| Formula | Space group | Case | Theory | Result |
|---|---|---|---|---|
| CsInBr₂ | #15 | - | optPBE-vdW | E_f -1.51 eV/atom |
| MnAgAl2 | P4/mmm | neutral Mn-on-Ag antisite, 32-atom cell | PBEsol+DMFT | long-time d-shell moment in the paramagnet (maximum over sites) 2.964 μ_B; maximum instantaneous local moment of a d shell 3.208 μ_B |
| In₂GaAlSe₆ | #15 | (110) slab, 8.7 Å thin film | HLE16 | electron affinity χ 5.38 eV |
| FePt₂Ni | #123 | - | PBEsol+DMFT | long-time d-shell moment in the paramagnet (maximum over sites) 2.760 μ_B; maximum instantaneous local moment of a d shell 2.938 μ_B |